Simulation summary

At the r²SCAN level, Al1 Ni1 (Pm3̄m) ((110)[001] shear loading, all other σ_ij = 0) (remark: past the first instability in r2SCAN) shows a d_min(Ni–Al) at peak stress (neighbor pairs of the unstrained lattice) of 2.35 angstrom, a largest separation of initially neighbouring nickel and aluminum atoms at the highest stress reached of 2.87 angstrom, a min. Ni-Ni distance at max. stress (neighbors defined at zero strain) of 2.74 angstrom, a maximum Ni-Ni distance at maximum stress among pairs that are neighbors at zero strain of 3.03 angstrom, a min. Al-Al distance at max. stress (neighbors defined at zero strain) of 2.74 angstrom and a maximum Al-Al distance at maximum stress among pairs that are neighbors at zero strain of 3.03 angstrom.